First-principles data

When a surface Hf atom (bonded to 6 O, and to Cl of the adsorbate; 0.6 Å below the adsorbate-free surface's top heavy atom) beside intact adsorbed MoO2Cl2 on bare, unpassivated (001) surface of the monoclinic polymorph of HfO2 (coverage 0.95 per nm²) is calculated with PBEsol ΔSCF on r2SCAN+rVV10 geometries (remark: its lab check passed, but had no case like this; the surface is metastable, as it has a lower form; partly dissociated, with a bond stretched by over 18%; its calibration, in a metal, may not carry over; at best metastable, as a reacted form is lower; a bond of the surface opens; less sure for a transition metal in a compound), the Hf 4f7/2 core-level binding energy (CLBE, from the surface's pre-adsorption vacuum level, aligned to one measured peak) is 21.82 eV.

When a Hf atom (in Cl3Hf; bonded to 3 Cl, and to O of the surface) of reacted HfCl4 (split into Cl3Hf (on O) and Cl (on Si)) on SiO2 (amorphous, Si-CH3 coverage 4.1 nm⁻²) (coverage 0.69 per nm²) is calculated with PBEsol ΔSCF on r2SCAN+rVV10 geometries (remark: its lab check passed, but had no case like this; one small patch, and a learned potential made the glass; its calibration, in a metal, may not carry over; other products may be lower; less sure for a transition metal in a compound), the Hf 4f7/2 core-level binding energy (CLBE, from the surface's pre-adsorption vacuum level, aligned to one measured peak) is 22.36 eV.

When a Hf atom (in Cl3Hf; bonded to 3 Cl, and to O of the surface) of the adsorbed product of the step O-H* + HfCl4 → O-HfCl3* + HCl on β-Si3N4(0001) with 6.0 OH and 6.0 NH per nm² (coverage 0.67 per nm²) is calculated with PBEsol ΔSCF on r2SCAN+rVV10 geometries (remark: its lab check passed, but had no case like this; the surface is metastable, as it has a lower form; its calibration, in a metal, may not carry over; the product may have lower forms; less sure, as electrons probably drifted into a level that the hole pulls down; less sure for a transition metal in a compound), the Hf 4f7/2 core-level binding energy (CLBE, from the surface's pre-adsorption vacuum level, aligned to one measured peak) is 22.99 eV.

When a Hf atom (bonded to 4 F, and to 2 O of the surface) of intact adsorbed HfF4 on O-covered Mo(110) (0.50 ML, threefold sites, 2×1) (coverage 0.89 per nm²) is calculated with r2SCAN ΔSCF on r2SCAN+rVV10 geometries (remark: its lab check passed, but had no case like this; its calibration, in a metal, may not carry over; less sure for a transition metal in a compound), the Hf 4f7/2 core-level binding energy relative to E_F (calibrated against one experimental peak) is 17.10 eV.

When a Hf atom (in C6H18HfN3; bonded to 3 N, and to 2 O of the surface) of the adsorbed product of the step O-H* + Hf(NMe2)4 → O-Hf(NMe2)3* + HNMe2 on amorphous InGaZnO4 with 6.9 OH per nm² (coverage 0.86 per nm²) is calculated with HSE06 ΔSCF on r2SCAN+rVV10 geometries (remark: its lab check passed, but had no case like this; one small patch, and a learned potential made the glass; the surface is metastable, as it has a lower form; its calibration, in a metal, may not carry over; the product may have lower forms; less sure for a transition metal in a compound), the Hf 4f7/2 core-level binding energy (CLBE, from the surface's pre-adsorption vacuum level, aligned to one measured peak) is 20.29 eV.

We ran RPBE ΔSCF on r2SCAN+rVV10 geometries on a Hf atom (bonded to 4 O, and to W of the surface) of intact adsorbed Hf(OMe)4 on clean W(110) surface (coverage 0.88 per nm²) (remark: its lab check passed, but had no case like this; its calibration, in a metal, may not carry over; less sure for a transition metal in a compound) and found that its Hf 4f7/2 core-level binding energy relative to E_F (calibrated against one experimental peak) is 14.96 eV.